Computed values

With r2SCAN, we obtain for Sr2BN2Br (R-3m, rhombohedral) a field gradient Vzz (Br) of 2.92 ×10²¹ V/m², a field gradient's asymmetry (Br) of 0.00, a quadrupole coupling size (Br) of 21.8 MHz and a highest NQR line (Br) of 10.9 MHz.